{"compound": "Al4Pt2TiW", "space_group": "Pmm2, #25", "system": "-1% biaxial strain in the (001) plane", "method": "PET-MAD-S 1.6 (machine-learned potential)", "energy difference ΔE with respect to the unstrained lattice [meV per atom]": 2.636, "average in-plane stress (tensile positive) [GPa]": -2.827}
{"compound": "orthorhombic perovskite BiInO3", "space_group": "Pna2_1, #33", "system": "-0.8% uniaxial strain along [010]", "method": "PET-OMAD-S (machine-learned potential)", "energy difference ΔE with respect to the unstrained lattice [meV per atom]": 0.345, "tension-positive uniaxial stress [GPa]": -1.007}
{"compound": "SnSc6Te10", "space_group": "R-3m", "system": "+3% biaxial strain in the (0001) plane", "method": "rVV10", "energy difference ΔE with respect to the unstrained lattice [meV per atom]": 12.83, "average in-plane stress (tensile positive) [GPa]": 2.122}
{"compound": "C3Ge4Si", "space_group": "I-42m, #121", "system": "+4.5% biaxial strain in the (100) plane, other dimensions held", "method": "vdW-DF", "energy difference ΔE with respect to the unstrained lattice [meV per atom]": 47.47, "average in-plane stress (tensile positive) [GPa]": 9.714}
{"compound": "AlPt2", "space_group": "Pmma, #51", "system": "-3% biaxial strain in the (100) plane, other dimensions held", "method": "MACE-MPA-0 (machine-learned potential)", "energy difference ΔE with respect to the unstrained lattice [meV per atom]": 46.68, "average in-plane stress (tensile positive) [GPa]": -18.30}
{"compound": "In2Al2BP5", "space_group": "Cm", "system": "+2.4% biaxial strain in the (010) plane, other dimensions held", "method": "GFN1-xTB (tight binding)", "energy difference ΔE with respect to the unstrained lattice [meV per atom]": 13.37, "average in-plane stress (tensile positive) [GPa]": 4.028}
{"compound": "Sc3Rh2Pt", "space_group": "P4/mmm", "system": "-3% biaxial strain in the (001) plane, other dimensions held", "method": "PET-OMAD-S (machine-learned potential)", "energy difference ΔE with respect to the unstrained lattice [meV per atom]": 28.95, "average in-plane stress (tensile positive) [GPa]": -10.01}
{"compound": "cinnabar (HgS)", "space_group": "P3221", "system": "+1.5% shear strain between [1-100] and [11-20]", "method": "PET-MAD-S 1.6+D3(BJ) (machine-learned potential)", "energy difference ΔE with respect to the unstrained lattice [meV per atom]": 0.228, "τ [GPa]": 0.212}
{"compound": "Al5As4Sb", "space_group": "I-4", "system": "+2.25% uniaxial strain along [001], other dimensions held", "method": "PET-MAD-S 1.6 (machine-learned potential)", "energy difference ΔE with respect to the unstrained lattice [meV per atom]": 3.745, "tension-positive uniaxial stress [GPa]": 2.167}
{"compound": "Ru4NiCu3Al8", "space_group": "Amm2", "system": "+1% biaxial strain in the (010) plane, other dimensions held", "method": "PET-OMat-S (machine-learned potential)", "energy difference ΔE with respect to the unstrained lattice [meV per atom]": 2.806, "average in-plane stress (tensile positive) [GPa]": 3.291}
{"compound": "Li2O8Ti3Zn", "space_group": "P2_13, #198", "system": "+1.6% biaxial strain in the (001) plane", "method": "PET-MAD-S 1.6 (machine-learned potential)", "energy difference ΔE with respect to the unstrained lattice [meV per atom]": 2.761, "average in-plane stress (tensile positive) [GPa]": 2.610}
{"compound": "HfS3SeTi", "space_group": "Cm, #8", "system": "+1.8% shear strain between [001] and [010]", "method": "r2SCAN+D3(BJ)", "energy difference ΔE with respect to the unstrained lattice [meV per atom]": 1.236, "τ [GPa]": 1.021}
{"compound": "In5AlP4As2", "space_group": "P3m1", "system": "+2% biaxial strain in the (11-20) plane", "method": "PBEsol", "energy difference ΔE with respect to the unstrained lattice [meV per atom]": 7.841, "average in-plane stress (tensile positive) [GPa]": 2.334}
{"compound": "NaO5PZr", "space_group": "C2/c, #15", "system": "+3.6% biaxial strain in the (001) plane", "method": "MACE-MPA-0 (machine-learned potential)", "energy difference ΔE with respect to the unstrained lattice [meV per atom]": 15.76, "average in-plane stress (tensile positive) [GPa]": 5.099}
{"compound": "Co2NiPt", "space_group": "P4/mmm, #123", "system": "-2.4% biaxial strain in the (001) plane, other dimensions held", "method": "EAM (force field)", "energy difference ΔE with respect to the unstrained lattice [meV per atom]": 18.66, "average in-plane stress (tensile positive) [GPa]": -11.30}
{"compound": "Cu3Ga2Pt2", "space_group": "R3m, #160", "system": "+3% uniaxial strain along [0001]", "method": "PET-OMat-S (machine-learned potential)", "energy difference ΔE with respect to the unstrained lattice [meV per atom]": 6.615, "tension-positive uniaxial stress [GPa]": 4.910}
{"compound": "GeO4Si", "space_group": "I-4, #82", "system": "+5.4% shear strain between [100] and [001]", "method": "SevenNet-l3i5 (machine-learned potential)", "energy difference ΔE with respect to the unstrained lattice [meV per atom]": 3.596, "τ [GPa]": 1.346}
{"compound": "MgZnCo4S8", "space_group": "F-43m", "system": "-2% biaxial strain in the (111) plane", "method": "PBEsol", "energy difference ΔE with respect to the unstrained lattice [meV per atom]": 8.768, "average in-plane stress (tensile positive) [GPa]": -4.365}
{"compound": "AuNi6Pt", "space_group": "P4/mmm, #123", "system": "-0.75% biaxial strain in the (001) plane", "method": "EAM (force field)", "energy difference ΔE with respect to the unstrained lattice [meV per atom]": 0.752, "average in-plane stress (tensile positive) [GPa]": -1.386}
{"compound": "Ag3Co2Ni", "space_group": "P3m1, #156", "system": "-1% biaxial strain in the (0001) plane", "method": "PBEsol", "remark": "doubtful", "energy difference ΔE with respect to the unstrained lattice [meV per atom]": 2.996}
{"compound": "Ge2MnNiSr", "space_group": "I-4m2, #119", "system": "-1.5% biaxial strain in the (110) plane", "method": "GAM", "remark": "doubtful", "energy difference ΔE with respect to the unstrained lattice [meV per atom]": 4.002, "average in-plane stress (tensile positive) [GPa]": -1.882}
{"compound": "AsBa2BiZn", "space_group": "P2_1/m, #11", "system": "-1% biaxial strain in the (010) plane", "method": "PBEsol", "energy difference ΔE with respect to the unstrained lattice [meV per atom]": 1.227, "average in-plane stress (tensile positive) [GPa]": -0.516}
{"compound": "AsLa3S3", "space_group": "P2_1/m, #11", "system": "-0.8% uniaxial strain along [001]", "method": "r²SCAN", "energy difference ΔE with respect to the unstrained lattice [meV per atom]": 0.442, "tension-positive uniaxial stress [GPa]": -0.614}
{"compound": "Fe13Ge3", "space_group": "Pm-3m, #221", "system": "-0.75% biaxial strain in the (001) plane", "method": "MACE-MPA-0 (machine-learned potential)", "energy difference ΔE with respect to the unstrained lattice [meV per atom]": 0.762, "average in-plane stress (tensile positive) [GPa]": -1.338}
{"compound": "ZnCdHg4S2Se4", "space_group": "Cm", "system": "+3% biaxial strain in the (100) plane", "method": "r²SCAN", "energy difference ΔE with respect to the unstrained lattice [meV per atom]": 11.20, "average in-plane stress (tensile positive) [GPa]": 2.220}
{"compound": "GeLaMn", "space_group": "P4/nmm, #129", "system": "-2% uniaxial strain along [001]", "method": "LDA", "energy difference ΔE with respect to the unstrained lattice [meV per atom]": 1.458, "tension-positive uniaxial stress [GPa]": -0.999}
{"compound": "S3Se3TiZr2", "space_group": "R3, #146", "system": "-0.5% uniaxial strain along [11-20]", "method": "r2SCAN+D3(BJ)", "energy difference ΔE with respect to the unstrained lattice [meV per atom]": 0.250, "tension-positive uniaxial stress [GPa]": -0.620}
{"compound": "FLuS", "space_group": "R-3m, #166", "system": "+2.25% shear strain between [0001] and [11-20]", "method": "PET-OMat-S (machine-learned potential)", "energy difference ΔE with respect to the unstrained lattice [meV per atom]": 0.792, "τ [GPa]": 0.620}
{"compound": "C8H8N18O8", "space_group": "P-1, #2", "system": "+1% biaxial strain in the (001) plane", "method": "SevenNet-0+D3(BJ) (machine-learned potential)", "remark": "doubtful: it relaxed to a cell whose proportions differ from the given one's by over 8%", "energy difference ΔE with respect to the unstrained lattice [meV per atom]": 0.182, "average in-plane stress (tensile positive) [GPa]": 0.224}
{"compound": "Mo3Ta", "space_group": "Immm, #71", "system": "+1% uniaxial strain along [001]", "method": "EAM (force field)", "energy difference ΔE with respect to the unstrained lattice [meV per atom]": 1.388, "tension-positive uniaxial stress [GPa]": 2.769}
{"compound": "CGeSi2", "space_group": "Pmc2_1, #26", "system": "-0.5% biaxial strain in the (100) plane", "method": "GFN1-xTB (tight binding)", "energy difference ΔE with respect to the unstrained lattice [meV per atom]": 0.666, "average in-plane stress (tensile positive) [GPa]": -1.335}
{"compound": "Al2MoRh3", "space_group": "P4/mmm, #123", "system": "+1.5% uniaxial strain along [001]", "method": "MACE-MPA-0 (machine-learned potential)", "energy difference ΔE with respect to the unstrained lattice [meV per atom]": 2.080, "tension-positive uniaxial stress [GPa]": 3.190}